Computed values

R-3m BaTiF6(01-12) on I-42d CdSnAs2(110) by r2SCAN+rVV10 with HSE06 band edges → valence offset (film less substrate) -5.80 eV, conduction offset (film less substrate) 0.65 eV
P4/nmm PrSF(001) on Fd-3m C(100) by r2SCAN+rVV10 → shortest distance across 1.77 Å
GdVO4 (110) [I4_1/amd] with a Sn (110) [I4_1/amd] overlayer by r2SCAN+rVV10 → shortest distance across 2.22 Å, interface dipole -0.15 eV
PdGa–F-terminated diamond (110) interface by r2SCAN with HSE06 band edges (remark: this method failed its lab check) → electron barrier 1.00 eV, hole barrier 4.30 eV
KErTe2 (0001) [R-3m] with a TaN (10-11) [P-6m2] overlayer by r2SCAN+rVV10 (remark: this method failed a lab check: work of separation) → work of separation 0.38 J/m²
ScVO4 (110) [I4_1/amd] with a Cu3AsS4 (110) [Pmn2_1] overlayer by r2SCAN+rVV10 → work of separation 0.34 J/m², shortest distance across 2.07 Å, interface dipole -0.22 eV
I4/mmm HfH2(101) on P-421m BaSe3(100) by r2SCAN+rVV10 → shortest distance across 2.40 Å, interface dipole -1.89 eV
P63/mcm Ti5Si3(0001) on P-3m1 HfS2(0001) by r2SCAN+rVV10 → shortest distance across 2.39 Å, interface dipole -2.40 eV
largely disordered BeTa–a-HfO2 interface, interfacial oxygen 2 nm⁻² by r2SCAN meta-GGA (remark: a learned potential made the glass) → work function of the parted electrode 4.232 eV, unrelaxed work of separation 3.512 J/m²
TiRu on H-terminated diamond(001) by r2SCAN with HSE06 band edges (remark: this method failed its lab check) → electron barrier 4.87 eV, hole barrier 0.43 eV
TaSi2–AlGaN2 (000-1) interface by r2SCAN with HSE06 band edges (remark: this method failed its lab check) → electron barrier 0.89 eV, hole barrier 3.30 eV
film of MgO (100) [Fm-3m] on CoO (100) [Fm-3m] by r2SCAN+rVV10 with HSE06 band edges → valence offset (film less substrate) -1.93 eV, conduction offset (film less substrate) 1.15 eV
NbB2–ZnO (10-10) interface by r2SCAN meta-GGA → interface energy 0.26 J/m²
ZrC–c-BN (001) interface by r2SCAN with HSE06 band edges (remark: this method failed its lab check) → electron barrier 3.46 eV, hole barrier 2.32 eV
BaCu2O2 (100) [I4_1/amd] with an InTe (111) [Fm-3m] overlayer by r2SCAN+rVV10 → shortest distance across 2.14 Å, interface dipole 0.88 eV
Fm-3m Rb2S(110) on Pnma LaCrO3(001) by r2SCAN+rVV10 with HSE06 band edges → valence offset (film less substrate) 0.24 eV, conduction offset (film less substrate) -1.20 eV
SrPd2 (111) [Fd-3m] with a Pd2Si (11-21) [P-62m] overlayer by r2SCAN+rVV10 → work of separation 2.41 J/m², shortest distance across 2.29 Å, contact potential 2.19 eV
substitutional B on Ge or Si sites at the Si0.5Ge0.5/Si(110) interface, at a coverage of 1.19 × 10¹⁴ atoms cm⁻² by HSE06 hybrid DFT (remark: the alloy is an ordered stand-in) → energy relative to the main interface site (in place of Si, in the interior of Si) 0.25 eV, energy relative to the main interface site (in place of Si, in the second atomic layer of Si0.5Ge0.5) 0.00 eV, energy relative to the main interface site (in place of Ge, in the second atomic layer of Si0.5Ge0.5) 0.01 eV, energy relative to the main interface site (in place of Ge, in the interior of Si0.5Ge0.5) -0.09 eV
ScPd2Ga–3C-SiC (110) interface by r2SCAN meta-GGA → interface energy 1.82 J/m²
TaNi3–GaN (0001) interface by r2SCAN with HSE06 band edges (remark: this method failed its lab check) → electron barrier 0.77 eV, hole barrier 2.38 eV
PtGa2–InAlP2 (110) interface by r2SCAN meta-GGA → interface energy 0.76 J/m²
Co (0001) on β-silicon nitride-type Si3N4 (10−10) by r2SCAN+rVV10 → spacing 1.80 Å
IrO2–Ga2AsP (001) interface by r2SCAN with HSE06 band edges (remark: this method failed a lab check: a barrier's change between two contacts on one III–V crystal; this method failed a lab check: a barrier's change between two nitrides or other such compounds on Si or Ge) → electron barrier 1.23 eV, hole barrier 0.58 eV
R-3c LaAlO3(01-12) on Fm-3m Pd(100) by r2SCAN+rVV10 (remark: this method missed its lab check) → electronic permittivity of the film along the normal 4.43
a-Hf2Lu2O7 gate dielectric on 4H-SiC by r2SCAN meta-GGA (remark: a learned potential made the glass) → insulator density 9.002 g/cm³, insulator's optical permittivity 3.816
Mo3Si on Si(110), with segregated Ca by r2SCAN meta-GGA → interface energy 0.98 J/m²
junction between Ga0.5625Al0.4375P and Ga0.3125Al0.6875P, pseudomorphic on GaP(001) by HSE06 with spin–orbit coupling → electron barrier from the first layer into the second -0.156 eV, hole barrier from the first layer into the second 0.143 eV, theoretical first layer's gap 2.216 eV, theoretical second layer's gap 2.203 eV
GeO2 (100) [P4_2/mnm] with a Ni (110) [Fm-3m] overlayer by r2SCAN+rVV10 (remark: this method failed a lab check: work of separation) → work of separation 1.48 J/m²
junction between MgSe0.9375S0.0625 and CdS, pseudomorphic on InP(001) by HSE06 with spin–orbit coupling → electron barrier from the first layer into the second -1.220 eV, hole barrier from the first layer into the second -0.232 eV, theoretical first layer's gap 3.544 eV, theoretical second layer's gap 2.092 eV
CdSe (110) [F-43m] with a RbPrSe2 (10-14) [R-3m] overlayer by r2SCAN+rVV10 → work of separation 0.56 J/m², shortest distance across 2.72 Å, interface dipole -1.31 eV
YGa2 (0001) [P6/mmm] with a PdGa (100) [P2_13] overlayer by r2SCAN+rVV10 → work of separation 2.81 J/m², shortest distance across 2.69 Å, contact potential 0.90 eV
TiAl (101) on LaScO3 (001) by r2SCAN+rVV10 (remark: this method failed a lab check: a work of adhesion's change between two substrates) → work of separation 1.75 J/m², work of adhesion (at most twice the metal's surface energy) 1.75 J/m², contact angle 98 degrees